First-principles data

* ScAlNb2O8 (C222), +3.6% biaxial strain in the (010) plane, other dimensions held: r2SCAN (remark: doubtful) orientationally averaged effective hole mass (harmonic average) 2.011 mₑ
* CsKTeCl6 (F-43m), uniaxial ε_[110] = +2%, ε⊥ = 0: PBEsol (remark: doubtful) orientationally averaged effective hole mass (harmonic average) 2.496 mₑ